At the optB88-vdW level, a sheet of NbSnSe4 (space group C2/m) (1 layer) shows a density of states within about 0.2 eV of the Fermi level of 0.528 states/eV per atom.
According to r2SCAN, the (110) facet of MgSc₃Fe₂ (space group P4/mmm) (d_slab = 6.6 Å) has a mean distance to the nearest neighbour of 2.747 Å, a distance between the film's outermost nuclei of 4.732 Å and a shortest distance between two atoms of 2.604 Å.
According to HSE06, Li₃AgCu₂P₂S₈ (space group C2) has a volume of 19.2 Å³ per atom.
At the HSE12s level, the (101) surface of TaAu (space group P4/mmm) (11.8 Å film) shows a calculated band gap of 0.00 eV.
According to PBEsol, Sc₃MnS₄ (space group Pm-3m) has a volume of 16.9 Å³ per atom.
At the PBEsol level, a neutral platinum monovacancy (VPt) (10-fold site) in Ca₂Pt₆Si₃ (space group P31m) (33-atom cell, chemical potentials of the pure elements) shows a formation energy of 1.62 eV.
According to r2SCAN, CaSn2Se3 (space group C2/m) (remark: doubtful) has an electron effective mass of 0.18 electron masses.
At the r2SCAN+rVV10 level, Ni substituting for Al in MoRu3Al2 (space group P4/mmm) (1 in 8) shows a density of states within about 0.4 eV of the Fermi level of 0.682 states/eV per atom.
At the PBEsol level, MgHf2Pt4Zn (space group R-3m) (remark: without LO-TO splitting) shows a highest zone-center phonon of 288 cm⁻¹.
According to HSE06, SrAg3Ga (space group I4mm) has a calculated band gap of 0.00 eV.
According to MACE-MPA-0 (machine-learned potential), HgAlSCl (space group P3m1) has a volume of 30.5 Å³ per atom.
At the r2SCAN level, Mg₇Sc₇P₂Se₁₂ (space group R3) (close dopant pair) shows a density of states within about 0.4 eV of the Fermi level of 0.478 states/eV per atom.
According to r2SCAN, the (001) facet of VMo₂ (space group I4/mmm) (d_slab = 13.8 Å) has a density of states within about 0.2 eV of the Fermi level of 1.085 states/eV per atom.
At the PBEsol level, the (001) facet of Ti₂Ge (space group I4/mmm) (d_slab = 7.1 Å) shows a surface energy of 1.79 J/m².
At the HSE06 level, the (100) facet of CeRuSi₃ (space group I4mm) (d_slab = 10.4 Å) (remark: doubtful: it includes the strain energy of another functional's geometry) shows a surface energy of 1.59 J/m².
At the HSE06 level, a thin film exposing the (010) face of Ca₂MnO₄ (about 14 Å thick, orientation given in the ordered crystal's axes, with magnesium in place of the outermost calcium) shows an ionization energy of 7.15 eV.
At the optB88-vdW level, the (010) facet of Sc₃GaN₄ (space group C2/m) (d_slab = 7.8 Å) shows an ionization energy of 3.53 eV.
At the HSE06 level, the (001) facet of Fe₈Al₂Si (space group C2/m) (d_slab = 15.8 Å) shows a magnetic moment of 1.90 μB per atom.
At the HSE06 level, the (001) facet of V₄AlSe₈ (space group F-43m) (d_slab = 15.1 Å) (remark: doubtful: the cells may be in different spin or electronic states, so their differences needn't come from the stated change) shows a calculated band gap of 1.22 eV.
According to HSE06, the (11-20) facet of Co₃Cu (space group R-3m) (d_slab = 6.1 Å) has a calculated band gap of 0.00 eV.
According to SevenNet-0 (machine-learned potential), rhodium substituting for aluminum (RhAl) (4-fold site) in rhombohedral Al₄C₃ (space group R-3m) (1 in every 28 substituted) has a substitution energy of 1.51 eV.
At the HSE06 level, the (11-20) surface of Cs2PbF6 (space group P-3m1) (9.6 Å film) shows a surface energy of 0.24 J/m².
According to HSE06, a neutral Al-on-As antisite in In3AlAsSb3 (space group C2) (48-atom cell, from the pure elements) (remark: doubtful: it includes the strain energy of another functional's geometry) has a formation energy of 2.43 eV.
At the r2SCAN level, NbW₃S₅Te₃ (space group P3m1) shows a density of states within about 0.4 eV of the Fermi level of 0.273 states/eV per atom.
At the SevenNet-l3i5+D3(BJ) (machine-learned potential) level, Ca₄Bi₃SbSe₈F₄ (space group I4mm) shows a formation energy of -1.76 eV per atom.
At the PBEsol level, niobium substituting for zinc (NbZn) in ZnGeO₃ ilmenite (1 in every 8 substituted) shows a substitution energy of 1.21 eV.
According to PBEsol, the (010) facet of Ag₂Cr₂SiS₆ (space group C2/m) (d_slab = 15.4 Å) (remark: not the ground state) has an ionization energy of 5.04 eV.
According to vdW-DF-C09, the (111) facet of Mg₂RuH₆ (space group Fm-3m) (d_slab = 11.4 Å) has an ionization energy of 5.33 eV.
At the HISS+SOC level, the (001) surface of IrAsTe (space group P21/c) (12.4 Å film) shows an electron affinity of 4.43 eV.
At the r2SCAN level, a neutral phosphorus antisite on the indium site (PIn) (site 2 of 3) in In₄GaAl₃P₈ (space group Cm) (32-atom supercell) shows a mean outward shift of the defect site's first shell of neighbours of -0.100 Å and a largest shift of a host atom of 0.335 Å.
At the optB88-vdW level, the (010) facet of TiIr₂ (space group Cmmm) (d_slab = 5.9 Å) shows a work function of 4.66 eV.
According to r2SCAN+D3(BJ)-ATM+SOC, a neutral tellurium monovacancy (VTe) in Ta₄CuTe₄Se₄ (space group I-4m2) (26-atom cell, chemical potentials of the pure elements) (remark: doubtful: it includes the strain energy of another functional's geometry) has a formation energy of 2.22 eV.